Simulation summary

[PBE] AgIn [#187], +1% (11-20) biaxial strain (remark: doubtful): E_strain = -0.255 meV atom⁻¹